Calculated properties

crystal & space group & system & method & remark & result \\
\hline
orthorhombic Nb$_{2}$MoC & #63 & - & PET-OMat-S (machine-learned potential) & - & lowest optical phonon at the zone centre (negative if imaginary) 44.11 cm⁻¹ \\
tetragonal Tl$_{6}$Pd & #123 & - & SevenNet-l3i5 (machine-learned potential) & - & lowest optical phonon at the zone centre (negative if imaginary) 15.89 cm⁻¹ \\
tetragonal Mo$_{4}$Ta$_{3}$ & #107 & - & PET-OMat-S (machine-learned potential) & - & lowest optical phonon at the zone centre (negative if imaginary) 59.60 cm⁻¹ \\
rhombohedral AlCr$_{2}$ScO$_{6}$ & #146 & - & LDA+U & - & lowest optical phonon at the zone centre (negative if imaginary) 240.5 cm⁻¹ \\
orthorhombic In$_{2}$RuYb & #63 & - & MACE-MPA-0 (machine-learned potential) & - & lowest optical phonon at the zone centre (negative if imaginary) 62.59 cm⁻¹ \\
tetragonal Au$_{2}$La$_{3}$ & #139 & - & GGA-PBEsol & - & lowest optical phonon at the zone centre (negative if imaginary) 37.10 cm⁻¹ \\
trigonal TaCrMo$_{2}$N$_{4}$ & #164 & - & HSE12s & - & lowest optical phonon at the zone centre (negative if imaginary) 127.8 cm⁻¹ \\
monoclinic SnZnSc$_{2}$N$_{4}$ & #6 & - & PET-OMAD-S (machine-learned potential) & - & lowest optical phonon at the zone centre (negative if imaginary) 100.2 cm⁻¹ \\
tetragonal CuRh$_{2}$Zr$_{3}$ & #123 & - & SevenNet-0 (machine-learned potential) & - & lowest optical phonon at the zone centre (negative if imaginary) 39.75 cm⁻¹ \\
rhombohedral CdNa$_{4}$As$_{2}$ & #166 & - & GGA-PBEsol & - & lowest optical phonon at the zone centre (negative if imaginary) 33.65 cm⁻¹ \\
In3Sb2As & I-4m2 & - & GGA-PBEsol & - & lowest optical phonon at the zone centre (negative if imaginary) 36.21 cm⁻¹ \\
tetragonal InAlAu$_{2}$Ti$_{2}$ & #115 & - & DFT-LDA & - & lowest optical phonon at the zone centre (negative if imaginary) 92.26 cm⁻¹ \\
monoclinic Al$_{3}$Au$_{7}$ & #12 & - & PET-OMat-S (machine-learned potential) & - & lowest optical phonon at the zone centre (negative if imaginary) 21.35 cm⁻¹ \\
YPdSi & P63/mmc & - & HSE & - & lowest optical phonon at the zone centre (negative if imaginary) 56.66 cm⁻¹ \\
rhombohedral NbAu$_{3}$Se$_{3}$Te & #160 & - & GGA-PBEsol & - & lowest optical phonon at the zone centre (negative if imaginary) 35.64 cm⁻¹; onset of strong absorption (10 per μm) 1.630 eV; reflectance at 589 nm 44.20 %; refractive index at 589 nm 4.369; extinction coefficient at 589 nm 1.579; refractive index at 193 nm 2.276 \\
monoclinic AgBa$_{2}$B$_{2}$Se$_{6}$ & #12 & - & MACE-MPA-0 (machine-learned potential) & - & lowest optical phonon at the zone centre (negative if imaginary) 33.39 cm⁻¹ \\
monoclinic C$_{2}$H$_{3}$N & #14 & P = 6 GPa & PET-OMAD-S+D3(BJ) (machine-learned potential) & - & lowest optical phonon at the zone centre (negative if imaginary) 79.14 cm⁻¹ \\
rhombohedral AuPd$_{2}$Sr$_{4}$ & #166 & - & PET-OMAD-S (machine-learned potential) & - & lowest optical phonon at the zone centre (negative if imaginary) 47.28 cm⁻¹ \\
Co2Ir4GaAl & P4/mmm & - & GGA-PBEsol & - & lowest optical phonon at the zone centre (negative if imaginary) 61.95 cm⁻¹ \\
cubic As$_{4}$GeS$_{8}$ & #216 & - & PET-OMat-S (machine-learned potential) & - & lowest optical phonon at the zone centre (negative if imaginary) 53.89 cm⁻¹ \\
cubic IrV$_{3}$N & #221 & - & GGA-PBEsol & - & lowest optical phonon at the zone centre (negative if imaginary) 134.9 cm⁻¹ \\
tetragonal Mo$_{4}$Ti$_{3}$ & #139 & - & GGA-PBEsol & - & lowest optical phonon at the zone centre (negative if imaginary) 75.49 cm⁻¹ \\
rhombohedral AlInSb$_{2}$ & #160 & -2% biaxial strain parallel to (0001) & rev-vdW-DF2 & - & lowest optical phonon at the zone centre (negative if imaginary) 38.38 cm⁻¹ \\
cubic Mn$_{7}$Co & #225 & - & SevenNet-0 (machine-learned potential) & not the ground state & lowest optical phonon at the zone centre (negative if imaginary) 35.41 cm⁻¹ \\
orthorhombic PdPtCo$_{2}$ & #47 & - & EAM (force field) & - & lowest optical phonon at the zone centre (negative if imaginary) 87.41 cm⁻¹ \\
orthorhombic AlSc$_{2}$Sb & #63 & - & MACE-MPA-0 (machine-learned potential) & - & lowest optical phonon at the zone centre (negative if imaginary) 55.19 cm⁻¹ \\
hexagonal SnSc$_{3}$N$_{2}$ & #194 & - & HISS & - & lowest optical phonon at the zone centre (negative if imaginary) 63.94 cm⁻¹ \\
hexagonal Ni$_{3}$TiSiGe & #187 & - & PET-OMat-S (machine-learned potential) & - & lowest optical phonon at the zone centre (negative if imaginary) -147.9 cm⁻¹ \\
hexagonal PtRu$_{6}$Rh & #187 & - & HSE & - & lowest optical phonon at the zone centre (negative if imaginary) 118.3 cm⁻¹ \\
monoclinic PbTi$_{4}$SiN$_{2}$ & #10 & - & GGA-PBEsol & - & lowest optical phonon at the zone centre (negative if imaginary) 53.55 cm⁻¹ \\
rhombohedral Al$_{6}$PAs$_{5}$ & #146 & - & PET-MAD-S 1.6 (machine-learned potential) & - & lowest optical phonon at the zone centre (negative if imaginary) 81.44 cm⁻¹ \\
Sr5PbSe6 & P-31m & - & PET-MAD-S 1.6 (machine-learned potential) & - & lowest optical phonon at the zone centre (negative if imaginary) 43.80 cm⁻¹ \\